DD-RSH-CAM gives B substituting for Nb (B$_{Nb}$) in ferroelectric LN in R3c, rhombohedral a minimum B–O interatomic distance in charge state +4 of 1.37 Å, a boron displacement from the lattice site in the +4 charge state of 1.57 Å, a minimum B–O interatomic distance in charge state +3 of 1.37 Å, a boron displacement from the lattice site in the +3 charge state of 1.55 Å, a minimum B–O interatomic distance in charge state -2 of 1.38 Å and a boron displacement from the lattice site in the -2 charge state of 1.03 Å.
transition-state theory on RPBE//r²SCAN+rVV10 gives the etch step *TaOCl2 + *Cl → TaOCl3(g) (the Ta is an adatom, and takes Cl from the terrace) on Ta(110) with 4.9×10¹⁴ Cl/cm² on its terrace (1.23 nm² surface cell) (remark: not checked against measurements; a higher saddle may lie on the way; the products lie above the transition state) a base-10 logarithm of the rate constant over the barrier, in s⁻¹, at 25 °C of 3.4, a base-10 logarithm of the rate constant over the barrier, in s⁻¹, at 250 °C of 7.5 and a base-10 logarithm of the rate constant over the barrier, in s⁻¹, at 600 °C of 9.7.